monoclinic HfO2 (P21/c), Nb on Hf's site next to Sr on Hf's site, charge 0, spin 1/2, about C1 symmetry | HSE06 (remark: this charge is never the stable one) | net spin on all the Hf atoms: -0.03 electrons | net spin on all the Nb atoms: 0.00 electrons | net spin on all the O atoms: 1.01 electrons | net spin on all the Sr atoms: 0.02 electrons
HfZrO4 (Pc), Ta on Hf's site, polar orthorhombic phase, Hf and Zr in alternate (001) planes, charge -1, spin 1, about C1 symmetry | r2SCAN on HSE06 geometries | net spin on all the Hf atoms: 0.08 electrons | net spin on all the O atoms: 0.50 electrons | net spin on all the Ta atoms: 1.19 electrons | net spin on all the Zr atoms: 0.23 electrons
zircon-type hafnium(IV) silicate, Sn at the Hf position, charge +1, spin 1/2, about C1 symmetry | r2SCAN on HSE06 geometries | net spin on all the Hf atoms: -0.02 electrons | net spin on all the O atoms: 1.03 electrons | net spin on all the Si atoms: -0.01 electrons | net spin on all the Sn atoms: 0.00 electrons